Simulation summary

[PBE+D3(BJ)] PbCdTe2 (R3m), sheet, 3 layers (remark: doubtful): ionization energy = 5.45 eV
[DFT (PBE)] orthorhombic tantalum pentoxide (Ta2O5) (Cmmm, orthorhombic), (010) face, thickness t = 13.1 Å: ionization energy = 5.60 eV
[DFT (PBE)] (100)-oriented α-cristobalite-like carbon dioxide surface, thickness t = 10.2 Å: ionization energy = 9.34 eV
[HSE06 hybrid DFT] GaTe, neutral Te vacancy in a sheet, under +2.4% of biaxial strain in its plane, 36-atom cell (remark: doubtful): ionization energy = 5.15 eV
[rSCAN] (100)-oriented orthorhombic GeSiO4 surface (Cmmm, orthorhombic), thickness t = 15.3 Å: ionization energy = 8.43 eV
[DFT (PBE)] (11-20)-oriented rhombohedral In2PSb surface (R3m, rhombohedral), thickness t = 6.7 Å: ionization energy = 4.87 eV
[DFT (PBE)] Cd2HgZn2S5 (R3m), (11-20) surface, 4.1 Å film: ionization energy = 5.98 eV
[r²SCAN+rVV10] hexagonal boron nitride (BN) (P-6m2, hexagonal), sheet, number of layers: 2 (remark: doubtful): ionization energy = 6.09 eV